{"formula": "bare Ru(0001) surface", "case": "surface Ru atom (bonded to H and 9 Ru; level with the adsorbate-free surface's top heavy atom) beside intact adsorbed NEt3, surface coverage 0.99 nm⁻²", "xc": "r2SCAN on r2SCAN+rVV10 geometries", "ground-state QTAIM charge of Ru [e]": -0.02, "Bader charge on core-ionised Ru, counting the hole's positive charge [e]": -0.29}
{"formula": "clean (110) surface of RuAl", "case": "surface Ru atom (bonded to 6 Al and 4 Ru, and to O of the adsorbate; 0.1 Å above the adsorbate-free surface's top heavy atom) beside intact adsorbed SOCl2, surface coverage 1.00 nm⁻²", "xc": "r2SCAN on r2SCAN+rVV10 geometries", "remark": "partly dissociated, with a bond stretched by over 18%; at best metastable, as a reacted form is lower", "ground-state QTAIM charge of Ru [e]": -1.39, "Bader charge on core-ionised Ru, counting the hole's positive charge [e]": -1.30}
{"formula": "one Ru atom on suspended single-layer 1H-TaS₂ with one O substituting for S on the upper side", "case": "adsorption site on approach from below", "xc": "rev-vdW-DF2", "Bader charge of Ru [e]": 0.00, "Hirshfeld-partitioned spin magnetization on Ru [Bohr magnetons]": 0.00, "total magnetic moment [Bohr magnetons]": 0, "minimum Ru–S separation [Å]": 2.22, "minimum Ru–Ta separation [Å]": 2.61}
{"formula": "bare Mo(110) surface", "case": "Ru atom (in C5H5Ru; bonded to 5 C, and to 4 Mo of the surface) of the adsorbed product of the step RuCp2 → Ru(C5H5)* + C5H5*, surface coverage 0.89 nm⁻²", "xc": "r2SCAN on r2SCAN+rVV10 geometries", "remark": "the product may have lower forms", "ground-state QTAIM charge of Ru [e]": -0.29, "Bader charge on core-ionised Ru, counting the hole's positive charge [e]": -0.51, "core-hole-induced increase in the adsorbate's Bader electron count (overestimates CT)": 1.13}